Simulation summary

Calculations on the loss of H⁺ and 2 H2O from [VO(C2H5NO2)(OH)2(H2O)2]⁺ in water to give [VO2(C2H4NO2)(H2O)] (ligand, in any protonation state: glycinate) with PBE0-D3(BJ)/SMD//B3LYP-D4 with 12 explicit outer waters (remark: the same calculation in ωB97M-V/SMD missed its lab check; the method's mean absolute error on like measurements is 2.2 log units) yield a pK_a at 25 °C of -3.1.

With r2SCAN-D4/SMD//B3LYP-D4 with 12 explicit outer waters, we obtain for the aqueous equilibrium [TaCl2(OH)3(H2O)] ⇌ [TaCl2(OH)4]⁻ + H⁺ (remark: the same calculation in ωB97M-V/SMD missed its lab check; the method's mean absolute error on like measurements is 2.6 log units) a pK_a at 25 °C of 0.5.

Calculations on the solution-phase equilibrium [Zn(C2H7NO)(H2O)4]²⁺ ⇌ [Zn(C2H7NO)(OH)(H2O)]⁺ + H⁺ + 2 H2O (solvent: water) (ligand, in any protonation state: ethanolamine) with ωB97M-V/C-PCM//B3LYP-D4 with no outer waters and a literature proton hydration energy (remark: the same calculation in ωB97M-V/SMD missed its lab check) yield a pK_a at 25 °C of 7.9.

Calculations on the dissociation of C5H8NO4⁻ into H⁺ and C5H7NO4²⁻ in water (ligand, in any protonation state: L-glutamate) with DLPNO-CCSD(T)/CBS//B3LYP-D4 plus ωB97M-V/SMD solvation with no outer waters and a literature proton hydration energy (remark: the same calculation in ωB97M-V/SMD missed its lab check; the method's mean absolute error on like measurements is 3.2 log units) yield a pK_a at 25 °C of 14.8.

With ωB97M-V/SMD//B3LYP-D4 with no outer waters and a literature proton hydration energy, we obtain for the acid dissociation [MoO2(C2HO4)2(H2O)2] ⇌ [MoO2(C2H2O4)(C2O4)(OH)]⁻ + H2O + H⁺ in aqueous solution (ligand, in any protonation state: oxalate) (remark: this method missed its lab check; the method's mean absolute error on like measurements is 4.1 log units) a pK_a at 25 °C of -10.6 and a Δ_rG° at 25 °C of -60.7 kJ/mol.

Calculations on the aqueous equilibrium [Ga(C2HO4)(H2O)5]²⁺ ⇌ [Ga(C2O4)(H2O)4]⁺ + H2O + H⁺ (ligand, in any protonation state: oxalate) with ωB97M-V/SMD//B3LYP-D4 with 12 explicit outer waters (remark: this method missed its lab check; the method's mean absolute error on like measurements is 1.6 log units) yield a pK_a at 25 °C of -3.8 and a Δ_rG° at 25 °C of -21.9 kJ/mol.

Calculations on [Si(C2H4NO2)(OH)4]⁻ + H2O = [Si(C2H4NO2)(OH)5]²⁻ + H⁺ (aqueous) (ligand, in any protonation state: glycinate) with r2SCAN-D4/SMD//B3LYP-D4 with 12 explicit outer waters (remark: the same calculation in ωB97M-V/SMD missed its lab check; the method's mean absolute error on like measurements is 2.6 log units) yield a pK_a at 25 °C of 11.5.

Calculations on the reaction [Si(C2H4NO2)(OH)3] + H2O ⇌ [Si(C2H4NO2)(OH)4]⁻ + H⁺ in aqueous solution (ligand, in any protonation state: glycinate) with r2SCAN-D4/SMD//B3LYP-D4 with no outer waters and a literature proton hydration energy (remark: the same calculation in ωB97M-V/SMD missed its lab check; the method's mean absolute error on like measurements is 4.0 log units) yield a pK_a at 25 °C of 8.8.

With r2SCAN-D4/SMD//B3LYP-D4 with no outer waters and a literature proton hydration energy, we obtain for [Si(C2O4)(OH)3]⁻ + H2O = [Si(C2O4)(OH)4]²⁻ + H⁺ (aqueous) (ligand, in any protonation state: oxalate) (remark: the same calculation in ωB97M-V/SMD missed its lab check; the method's mean absolute error on like measurements is 4.0 log units) a pK_a at 25 °C of 13.8.

With r2SCAN-D4/SMD//B3LYP-D4 with 12 explicit outer waters, we obtain for the acid dissociation [ScF(H2O)5]²⁺ ⇌ [ScF(OH)(H2O)4]⁺ + H⁺ in water (remark: the same calculation in ωB97M-V/SMD missed its lab check; the method's mean absolute error on like measurements is 2.6 log units) a pK_a at 25 °C of -0.2.

With LC-ωPBE-D3(BJ)/SMD//B3LYP-D4 with no outer waters and a literature proton hydration energy, we obtain for the aqueous equilibrium [CrF(H2O)5]²⁺ ⇌ [CrF(OH)(H2O)4]⁺ + H⁺ (remark: the same calculation in ωB97M-V/SMD missed its lab check; the method's mean absolute error on like measurements is 4.1 log units) a pK_a at 25 °C of 2.1.

With ωB97M-V/SMD//B3LYP-D4 with 12 explicit outer waters, we obtain for the solution-phase equilibrium [Zr(OH)2(H2O)6]²⁺ ⇌ [Zr(OH)3(H2O)3]⁺ + H⁺ + 2 H2O (solvent: water) (remark: this method missed its lab check; the method's mean absolute error on like measurements is 1.6 log units) a pK_a at 25 °C of 4.1 and a Δ_rG° at 25 °C of 23.5 kJ/mol.

With PBE0-D3(BJ)/SMD//B3LYP-D4 with 12 explicit outer waters, we obtain for the aqueous equilibrium [Ge(C2H4NO2)(OH)4]⁻ + H2O ⇌ [Ge(C2H4NO2)(OH)5]²⁻ + H⁺ (ligand, in any protonation state: glycinate) (remark: the same calculation in ωB97M-V/SMD missed its lab check; the method's mean absolute error on like measurements is 2.2 log units) a pK_a at 25 °C of 14.7.